* C19H15N3 in P-1: r2SCAN+rVV10 electrons per atom (filled shells, C 2p) 2.8, band centre from the valence band top (filled shells, C 2p) -4.86 eV, electrons per atom (filled shells, H 1s) 0.7, band centre from the valence band top (filled shells, H 1s) -5.67 eV, electrons per atom (filled shells, N 2p) 3.4, band centre from the valence band top (filled shells, N 2p) -4.48 eV
* CuMg2Zn3 in R-3m, no. 166: r2SCAN formation energy -0.20 eV per atom
* Al2C4Cl7O4Rh in P-1, no. 2: r2SCAN+rVV10 formation energy -1.20 eV per atom
* Ga16Ir3Y4 in P4/mmm, no. 123, recoil-free γ-ray resonance absorption by iridium-193: r2SCAN mean isomer shift against Ir metal -0.18 mm/s
* delafossite copper scandium oxide in R-3m, no. 166: r2SCAN electron density of states mass 1.9 m_e, effective density of conduction states at 300 K 6.8e+19 per cm³, distance to the next conduction band 1.40 eV, hole mass 2.2 m_e, hole density of states mass 13 m_e, effective density of valence states at 300 K 1.2e+21 per cm³
* La3Fe4CmO12 in Pm, no. 6: r2SCAN+U formation energy -2.81 eV per atom
* As2PTe3Y6 in C2/m, no. 12: r2SCAN+rVV10 mean Bader basin volume (Y) 16.2 Å³, mean Bader basin volume (As) 33.8 Å³, mean Bader basin volume (P) 31.9 Å³, mean Bader basin volume (Te) 39.8 Å³
* Ti4IrZn3 in P4/mmm: r2SCAN (remark: metallic, and in good metals electrons carry most of the heat) bulk over shear modulus 2.76, longitudinal sound speed 5.20 km/s, transverse sound speed 2.57 km/s, mean sound speed 2.88 km/s, Debye temperature 347 K, minimum lattice thermal conductivity 0.94 W/(m K)
* Ca3Pt2Sb3 in Cmcm, no. 63: r2SCAN volume 24.3 Å³ per atom
* CCl2OPt in P42/m, no. 84: r2SCAN + spin-orbit coupling valence spin splitting 0.00 meV, valence spin splitting coefficient α 0.00 eV Å, conduction spin splitting 0.00 meV, conduction spin splitting coefficient α 0.00 eV Å
* CaRhBi2 in P4/nmm: r2SCAN+rVV10 sizes of spin moments (with spin-orbit coupling, Rh) 0.30 μB, net spin moment (with spin-orbit coupling) 0.33 μB per formula unit
* NbO4V in C2, no. 5: r2SCAN+U density 4.70 g/cm³
* Ca2O5W in C2, no. 5: r2SCAN mean Bader basin volume (Ca) 12.8 Å³, mean Bader basin volume (W) 9.1 Å³, mean Bader basin volume (O) 17.0 Å³
* CrP2O7 in P21/c: HSE06 sizes of the largest moments within atomic spheres (Cr) 1.70 μB
* KBiCl6 in P1: r2SCAN+rVV10 volume 28.9 Å³ per atom
* Li2Mn2NiO8Ti in C2/m, no. 12: r2SCAN mean spins with what they induce (Ni) 1.93 μB, mean spins with what they induce (Mn) 2.96 μB
* P7Rb3S25Ti3 in P63, no. 173: r2SCAN+rVV10 shear modulus 6.5 GPa, Young's modulus 17.2 GPa, Poisson ratio 0.32, density 2.38 g/cm³, hydrostatic bulk modulus 15.4 GPa, universal anisotropy index 0.51
* SrDyF5 in C2/c: r2SCAN nearest neighbours (Dy–F) 2.24 Å, nearest neighbours (Sr–F) 2.53 Å
* Cu6O8Zn in Fm-3m, no. 225: r2SCAN magnetisation 0.12 T, spin polarisation at Fermi level 51 %
* BaIn2Se4 in Fddd: r2SCAN+rVV10 shifted to the HSE06 gap calculated onset above band gap 0.03 eV, onset of direct absorption at 10 per μm 3.34 eV, direct absorption at 589 nm 0.00 per μm, efficiency of an ideal solar cell 0.5 μm thick by direct absorption 8.7 %
* BaFe2As2 in I4/mmm: r2SCAN states at the Fermi level 0.086 per eV per atom
* Ca3InN3 in P63/m, no. 176: r2SCAN field gradient Vzz (Ca) 4.69 ×10²¹ V/m², field gradient's asymmetry (Ca) 0.22, quadrupole coupling size (Ca) 4.62 MHz, highest NQR line (Ca) 0.986 MHz, field gradient Vzz (In) 32.9 ×10²¹ V/m², field gradient's asymmetry (In) 0.00
* Al4La3Ni in Pmmn, no. 59: r2SCAN absorption of a small sphere in water (400 to 700 nm) 17 μm²/μm³, absorption of a small sphere in water (700 to 1350 nm) 4.7 μm²/μm³
* AmNpO5 in C2/c, no. 15: r2SCAN hole mass (at 10° from c) 1.2 m_e, hole mass (along b) 1.4 m_e, hole mass (at 10° from the normal to the bc plane) 4.3 m_e
* Br4CoMn in C2/m, no. 12: r2SCAN+U+rVV10 electron mass within layers 10 m_e, electron density of states mass 9.2 m_e, effective density of conduction states at 300 K 6.9e+20 per cm³, distance to the next conduction band of its spin 0.42 eV, hole mass 2.8 m_e, hole mass within layers 1.9 m_e
* Sr2FeF7 in P21/c: r2SCAN+U shear modulus 36.6 GPa, Young's modulus 95.2 GPa, Poisson ratio 0.30, density 4.56 g/cm³, hydrostatic bulk modulus 79.1 GPa, universal anisotropy index 0.24
* rock-salt manganese monotelluride in Fm-3m, no. 225: r2SCAN+rVV10 electrons per atom (filled shells, Mn 3d) 5.4, band centre from the valence band top (filled shells, Mn 3d) -3.62 eV, electrons per atom (filled shells, Te 5s) 1.9, band centre from the valence band top (filled shells, Te 5s) -11.57 eV, electrons per atom (filled shells, Te 5p) 5.0, band centre from the valence band top (filled shells, Te 5p) -3.17 eV
* CdHg3S4 in Pmn21, no. 31: r2SCAN+rVV10 shifted to the HSE06 gap calculated onset above band gap 0.03 eV, onset of direct absorption at 10 per μm 2.32 eV, direct absorption at 589 nm 9.0 per μm, efficiency of an ideal solar cell 0.5 μm thick by direct absorption 28.3 %
* Sr2VMoO6 in Fmm2: HSE06 sizes of the largest moments within atomic spheres (V) 1.41 μB, sizes of the largest moments within atomic spheres (Mo) 0.86 μB
* Ga4La2Y3 in P21/c, no. 14: r2SCAN bulk modulus 60 GPa
* HgLiRbTe2 in I-4m2, no. 119: r2SCAN+rVV10 electron effective mass 0.15 electron masses
* ScTi2ZnN in P4/mmm: r2SCAN interband ε2 (3 eV) 14, interband ε2 (5 eV) 7.7